Task: estimate the GGA-PBEsol result for Cu1 Rh1 Ti6 (I4/mmm).
Answer: density of states within about 0.4 eV of the Fermi level 1.029 states/eV per atom

Q: What does revTPSS give for spinel NiCo2S4?
A: The density of states within about 0.4 eV of the Fermi level is 0.548 states/eV per atom.

Q: What does r2SCAN+SOC give for Nb1 Pd12 Sb2 Zr1 (I4/mmm) (uniaxially strained by +1.6% along [100])?
A: The density of states within about 0.4 eV of the Fermi level is 0.459 states/eV per atom.

Q: What does HISS+SOC give for Ba1 Ca1 Pb4 (Pnma) ((010) biaxial strain, ε = +4.5%)?
A: The density of states within about 0.4 eV of the Fermi level is 0.430 states/eV per atom.